Calculated properties

Task: estimate the r²SCAN+U result for TlPuCl₆ [R3̄, #148].
Answer: magnetization M 0.38 μB per atom

Q: What does r2SCAN give for MoFe₂ [Fd3̄m, #227]?
A: The magnetization M is 1.77 μB per atom.